DFT results

Q: What does r²SCAN give for Zr2TaRh (P4/mmm, tetragonal)?
A: The electrons per atom (filled shells, Zr 4d) is 3.0, the band centre from the Fermi level (filled shells, Zr 4d) is -2.04 eV, the electrons per atom (filled shells, Ta 5d) is 3.9, the band centre from the Fermi level (filled shells, Ta 5d) is -1.50 eV, the electrons per atom (filled shells, Rh 4d) is 8.3 and the band centre from the Fermi level (filled shells, Rh 4d) is -2.92 eV.

Q: What does r²SCAN give for cesium orthoborate (Pbam, orthorhombic)?
A: The electrons per atom (filled shells, Cs 5p) is 5.9, the band centre from the valence band top (filled shells, Cs 5p) is -8.26 eV, the electrons per atom (filled shells, B 2p) is 1.1, the band centre from the valence band top (filled shells, B 2p) is -3.51 eV, the electrons per atom (filled shells, O 2p) is 5.2 and the band centre from the valence band top (filled shells, O 2p) is -2.01 eV.

Task: estimate the r²SCAN result for Ca2AgZn3Sn4 (P-4m2).
Answer: electrons per atom (filled shells, Sn 5p) 3.6 and band centre from the Fermi level (filled shells, Sn 5p) -2.86 eV

Q: What does r2SCAN+rVV10 give for GaNb2Te4 (P21/c)?
A: The electrons per atom (filled shells, Ga 4s) is 1.2, the band centre from the Fermi level (filled shells, Ga 4s) is -6.46 eV, the electrons per atom (filled shells, Ga 4p) is 2.2, the electrons per atom (filled shells, Nb 4d) is 4.3, the band centre from the Fermi level (filled shells, Nb 4d) is -2.12 eV and the electrons per atom (filled shells, Te 5s) is 1.8.

Task: estimate the r²SCAN result for Zr2Ir2Zn (Immm, orthorhombic).
Answer: electrons per atom (filled shells, Zr 4d) 3.0, band centre from the Fermi level (filled shells, Zr 4d) -2.67 eV, electrons per atom (filled shells, Ir 5d) 8.1, band centre from the Fermi level (filled shells, Ir 5d) -3.13 eV, electrons per atom (filled shells, Zn 3d) 9.9 and band centre from the Fermi level (filled shells, Zn 3d) -7.42 eV

Task: estimate the r²SCAN result for Hf3Ga2Al4 (C2/m, monoclinic).
Answer: electrons per atom (filled shells, Hf 5d) 3.2, band centre from the Fermi level (filled shells, Hf 5d) -2.15 eV, electrons per atom (filled shells, Ga 4s) 1.0, band centre from the Fermi level (filled shells, Ga 4s) -6.96 eV, electrons per atom (filled shells, Ga 4p) 2.3 and band centre from the Fermi level (filled shells, Ga 4p) -3.28 eV

Q: What does r2SCAN+U give for K4HgNp3O12 (Im-3m, cubic)?
A: The electrons per atom (filled shells, K 3p) is 6.0, the band centre from the valence band top (filled shells, K 3p) is -12.08 eV, the electrons per atom (filled shells, Hg 5d) is 9.9, the band centre from the valence band top (filled shells, Hg 5d) is -5.35 eV, the electrons per atom (filled shells, Np 6d) is 1.7 and the band centre from the valence band top (filled shells, Np 6d) is -3.31 eV.

Q: What does r²SCAN give for SrCoZr2N4 (Cmcm)?
A: The electrons per atom (filled shells, Co 3d) is 7.3, the band centre from the valence band top (filled shells, Co 3d) is -2.87 eV, the electrons per atom (filled shells, Zr 4d) is 2.2, the band centre from the valence band top (filled shells, Zr 4d) is -3.72 eV, the electrons per atom (filled shells, N 2p) is 4.3 and the band centre from the valence band top (filled shells, N 2p) is -3.48 eV.

Task: estimate the r²SCAN result for Y4Ge3 (I-43d, cubic).
Answer: electrons per atom (filled shells, Y 4d) 1.9, band centre from the Fermi level (filled shells, Y 4d) -2.43 eV, electrons per atom (filled shells, Ge 4s) 1.4, band centre from the Fermi level (filled shells, Ge 4s) -8.43 eV, electrons per atom (filled shells, Ge 4p) 3.3 and band centre from the Fermi level (filled shells, Ge 4p) -2.18 eV

Q: What does r²SCAN give for Dy3CuSnSe7 (P63)?
A: The electrons per atom (filled shells, Dy 5d) is 1.8, the electrons per atom (filled shells, Cu 3d) is 9.7, the band centre from the valence band top (filled shells, Cu 3d) is -1.71 eV, the electrons per atom (filled shells, Sn 5s) is 1.3, the band centre from the valence band top (filled shells, Sn 5s) is -8.23 eV and the electrons per atom (filled shells, Sn 5p) is 2.0.

Task: estimate the r²SCAN result for VPd9Al2 (P4/mmm, tetragonal).
Answer: electrons per atom (filled shells, V 3d) 3.7, band centre from the Fermi level (filled shells, V 3d) -2.19 eV, electrons per atom (filled shells, Pd 4d) 9.3, band centre from the Fermi level (filled shells, Pd 4d) -2.99 eV, electrons per atom (filled shells, Al 3p) 1.9 and band centre from the Fermi level (filled shells, Al 3p) -3.94 eV

Task: estimate the r²SCAN result for Mg3Zr2Pt2 (R-3m, rhombohedral).
Answer: electrons per atom (filled shells, Zr 4d) 3.4, band centre from the Fermi level (filled shells, Zr 4d) -2.34 eV, electrons per atom (filled shells, Pt 5d) 9.0 and band centre from the Fermi level (filled shells, Pt 5d) -4.00 eV

Task: estimate the r²SCAN result for La2Cu7Ga3 (P2/m, monoclinic).
Answer: electrons per atom (filled shells, La 5d) 2.5, band centre from the Fermi level (filled shells, La 5d) -2.42 eV, electrons per atom (filled shells, La 4f) 0.2, band centre from the Fermi level (filled shells, La 4f) -2.12 eV, electrons per atom (filled shells, Cu 3d) 9.7 and band centre from the Fermi level (filled shells, Cu 3d) -3.16 eV

Q: What does r2SCAN+rVV10 give for CsKPdBr4 (Pmmm, orthorhombic)?
A: The electrons per atom (filled shells, Cs 5p) is 6.0, the band centre from the valence band top (filled shells, Cs 5p) is -7.01 eV, the electrons per atom (filled shells, K 3p) is 6.0, the band centre from the valence band top (filled shells, K 3p) is -12.38 eV, the electrons per atom (filled shells, Pd 4d) is 8.9 and the band centre from the valence band top (filled shells, Pd 4d) is -1.45 eV.

Task: estimate the r²SCAN result for LaHfNbO6 (P-31c, trigonal).
Answer: electrons per atom (filled shells, Nb 4d) 2.5, band centre from the valence band top (filled shells, Nb 4d) -3.37 eV, electrons per atom (filled shells, O 2p) 4.9 and band centre from the valence band top (filled shells, O 2p) -1.78 eV

Q: What does r2SCAN+rVV10 give for EuMn2O8 (P-3m1, trigonal)?
A: The electrons per atom (filled shells, O 2p) is 4.6 and the band centre from the Fermi level (filled shells, O 2p) is -3.90 eV.